alpha-Al2O3, defect pair of O-site N and interstitial Cu, charge +1, spin 1/2, about C1 symmetry, nucleus: Al with 5 O at 1.83 to 2.12 Å and 1 N at 1.88 Å, 2.8 Å from the atom with the most spin by HSE06 (remark: the isotropic part lacks core polarization) → isotropic component of the aluminum-27 hyperfine interaction -7.51 MHz, b(²⁷Al) = (A∥ − A_iso)/2 0.56 MHz
wurtzite AlN, Al-site Pd, charge -1, spin 1, about Cs symmetry, nucleus: Al with 4 N at 1.84 to 1.90 Å, 3.17 Å from the atom with the most spin, mean of 2 alike by HSE06 (remark: the isotropic part lacks core polarization) → isotropic component of the aluminum-27 hyperfine interaction -5.18 MHz, b(²⁷Al) = (A∥ − A_iso)/2 0.37 MHz